Calculated properties

Al diffusion along the (10-12)[1-210] symmetric tilt grain boundary in hcp Ru
functional: r2SCAN
remark: this method missed its lab check
migration energy of the Al–vacancy pair on Ru sites along [12̄10]: 2.21 eV
migration energy of the Al–vacancy pair on Ru sites along [101̄1̄]: 2.62 eV
energy barrier for Al interstitial or interstitialcy migration along [12̄10]: 0.59 eV